Simulation summary

We ran HSE12s on trigonal TaMo₃S₇Te (space group P3m1) and found that its density of states within about 0.4 eV of the Fermi energy is 0.191 states/eV per atom.

When Se-site Bi (BiSe) (site 8 of 10) in monoclinic Ta₂Nb₂MoSe₁₀ (space group Cm) (1 in 30) is calculated with r2SCAN+rVV10, the density of states within about 0.4 eV of the Fermi energy is 0.538 states/eV per atom.

We ran HSE06 on Ag substituting for Ir in Ir4Cu (space group I4/m) (3.12% Ag) (remark: doubtful: the k-mesh, or the interpolation on it, may be too coarse) and found that its density of states within about 0.4 eV of the Fermi energy is 0.611 states/eV per atom.

When a neutral Ge vacancy defect (VGe) (site 3 of 3) in triclinic ordered Sn₀.₅Ge₀.₅ (space group P1̄) (24-atom cell) is calculated with PBEsol, the density of states within about 0.4 eV of the Fermi energy is 0.311 states/eV per atom.

We ran optB88-vdW on BaPtAl2 (space group Cmcm) and found that its density of states within about 0.4 eV of the Fermi energy is 0.526 states/eV per atom.

We ran PBEsol on a sheet of La₂SeSTe₄ and found that its density of states within about 0.4 eV of the Fermi energy is 0.173 states/eV per atom.

When a neutral Bi vacancy defect (VBi) in rhombohedral NaFe₂BiO₆ (space group R3) (40-atom cell) is calculated with PBEsol (remark: doubtful: the moment doesn't fit the electron count, so bands are partly filled on this k-mesh), the density of states within about 0.4 eV of the Fermi energy is 0.399 states/eV per atom, the spin polarisation of the electronic states near the Fermi level is -7.35 %, the total magnetization of the cell is 23.8 μ_B and the maximum local spin moment is 2.310 μ_B.

When Sc-site Nb (NbSc) in orthorhombic Sc₂Zn₃In₃ (space group Pmmm) (25% Nb) is calculated with HSE06, the density of states within about 0.4 eV of the Fermi energy is 0.290 states/eV per atom.